DFT results

According to r²SCAN+U, Cs2CoReO6 (P1) has a bulk modulus B_0 of 18 GPa.

At the r²SCAN level, orthorhombic CuCl₂ (Pbca, #61) (remark: the magnetic order is undecided) shows a magnetic moment of 0.00 μB/atom.

According to r²SCAN, cubic NaFeH₃ (Pm3̄m, #221) has a formation energy from the elements of 0.01 eV/atom.

According to perturbation theory (r²SCAN), CuAsTe (C2/c) (temperature: 600, bands: hse06, carriers: electrons, doping: 19) has an ε_∞ (AMSET input) of 30.0.

According to r²SCAN+D4, a (011̄1) slab of trigonal Li₄Cu₂Te₃ (P3̄m1, #164) has a surface energy per unit area of 0.26 J/m².

At the HSE level, monoclinic LiLa₂VO₆ (C2, #5) shows a calculated band gap E_g of 4.76 eV.

According to HSE, KSbO3 (R-3) has a calculated E_g^dir of 4.91 eV, a density of 4.49 g cm⁻³ and an energy above the lowest-energy combination of other phases of -82 meV per atom.

According to r²SCAN+U, La3BeTiS7 (P63) has a lowest optical phonon frequency ω_opt(Γ) of -180 1/cm.

According to r²SCAN+rVV10, NaCl-type SnAs has a bulk modulus B_0 of 76 GPa.

According to r²SCAN, rhombohedral InSiSe (R3̄m, #166) has a cell volume per atom of 27.1 Å^3/atom.

According to r²SCAN+D4, rhombohedral GeSi₂As (R3̄m, #166) has a density of 3.84 g cm⁻³ and an energy above the lowest-energy combination of other phases of 49 meV per atom.

According to r²SCAN, a (100) slab of rock-salt ScN (Fm3̄m, #225) has a surface energy per unit area of 1.36 J/m².

According to r²SCAN+rVV10, Cs2In2TeS3 (Cm) has a bulk modulus B_0 of 16 GPa.

At the r²SCAN level, orthorhombic K₅AlO₄ (Pbca, #61) shows a formation energy from the elements of -1.85 eV/atom.

At the r²SCAN level, vaterite LuBO3 (C2/c) shows a formation energy from the elements of -3.33 eV/atom.

At the r²SCAN level, orthorhombic Li₂Ba₃Fe₄As₆ (Immm, #71) shows a shear modulus of 31 GPa and an E of 79 GPa.

At the r²SCAN level, a (110) slab of cubic Bi₁₂SiO₂₀ (I23, #197) shows an ionisation energy of 5.56 eV.

At the Boltzmann equation in PET-MAD, on a structure that the potential relaxed and DFT didn't level, rhombohedral LuAlB₂O₆ (R3̄, #148) (temperature: 300) shows a MLIP-BTE ⟨κ_lat⟩ at room temperature of 11.34 W/(m K), a lattice thermal conductivity along the most conductive direction at room temperature from the Boltzmann transport equation with a machine-learned potential of 11.60 W/(m K), a min. principal κ_L (300 K, BTE, MLIP) of 11.21 W/(m K), a κ_L anisotropy (max/min) at room temperature from the phonon BTE with an ML potential of 1.03, a κ_L,avg (300 K, isotopically pure, BTE, MLIP) of 11.43 W/(m K) and an average phonon linewidth as a percentage of frequency at room temperature from a BTE calculation with a machine learning potential (MLP) of 1.22 %.

According to Meep, on r²SCAN with the gap of HSE06, BaBi3O4SeI (C2/m) has an extinction ratio of the wire-grid polarizer at 248 nm of 39.3 dB and a TM transmittance of the wire grid at 248 nm of 42 %.

At the Boltzmann equation in PET-MAD, on a structure that the potential relaxed and DFT didn't level, monoclinic KGa₅Te₈ (P2, #3) (temperature: 300) shows a MLIP-BTE ⟨κ_lat⟩ at room temperature of 1.37 W/(m K), a lattice thermal conductivity along the most conductive direction at room temperature from the Boltzmann transport equation with a machine-learned potential of 1.90 W/(m K), a min. principal κ_L (300 K, BTE, MLIP) of 0.34 W/(m K), a κ_L anisotropy (max/min) at room temperature from the phonon BTE with an ML potential of 5.59, a κ_L,avg (300 K, isotopically pure, BTE, MLIP) of 1.39 W/(m K) and an average phonon linewidth as a percentage of frequency at room temperature from a BTE calculation with a machine learning potential (MLP) of 1.70 %.

At the r²SCAN+rVV10 level, trigonal AgAuHg (P3m1, #156) shows a current spin polarisation (positive for majority spin) of 0.00 %, a √⟨v_F²⟩ of 13.17 10⁵ m/s, an ω_p,min over all directions of 7.56 eV, a ρλ product of 11.4 10⁻¹⁶ Ω m², a resistivity–mean free path product along the most favorable axis of 11.3 10⁻¹⁶ Ω m² and a resistivity scaling figure of merit ρ_0 × λ (worst axis) of 11.6 10⁻¹⁶ Ω m².

According to strained cells' levels (r²SCAN, without spin-orbit coupling), cubic PtSbAs (P2₁3, #198) (temperature: 900, bands: hse06, carriers: holes, doping: 19) has a hole deformation potential of 2.0 eV.

At the r²SCAN level, a (010) slab of triclinic Rb₄La₂BiSbF₁₆ (P1, #1) (a different cut) shows a surface energy per unit area of 0.35 J/m².

According to Meep, on r²SCAN, tetragonal Ta₃Re₂Au₅ (P4/mmm, #123) has an extinction ratio of the wire grid at 365 nm of 31.8 dB and a WGP transmittance at 365 nm of 66 %.

According to r²SCAN+rVV10, cubic WTeI (F4̄3m, #216) has a shear modulus of 38 GPa and an E of 93 GPa.

At the r²SCAN, of the electrons alone, at long wavelengths level, rhombohedral ordered BaHf₀.₂₅Ti₀.₇₅O₃ (R3m, #160) shows an optical birefringence of 0.036 and a refr. index of 2.305.

At the Meep, on r²SCAN level, Mg8Ru5Os3B32 (Pmm2) shows an extinction ratio of the wire grid at 248 nm of 40.4 dB and a WGP transmittance at 248 nm of 42 %.

At the r²SCAN level, tetragonal MgTi₄N₅ (I4/m, #87) shows a magnetic moment of 0.00 μB/atom.

At the HSE06 with spin-orbit coupling level, trigonal Ba₃BiC₃H₃TeIF₆ (P3, #143) shows an energy gap E_g from the HSE06 hybrid functional with spin–orbit interaction of 0.44 eV, a VB-edge spin splitting Δ_v from HSE06 of 146 meV, a linear spin-splitting coefficient at the valence band maximum (HSE06) of 0.00 eV Å, a HSE06 Rashba fraction of the VBM spin texture of 0.00 %, a CBM spin splitting (HSE06) of 240 meV and a HSE06 k-linear spin-splitting coefficient at the CBM of 2.36 eV Å.

At the r²SCAN+U+rVV10 level, tetragonal KCuCl₄ (I4/mcm, #140) shows a formation energy from the elements of -1.05 eV/atom.

According to r²SCAN, from the optical spectrum, CaHfZrN3 (P-3m1) has a free-carrier plasma energy of 4.29 eV.

At the r²SCAN level, a (103) slab of tetragonal CaIr₂P₂ (I4/mmm, #139) shows a surface energy per unit area of 0.59 J/m².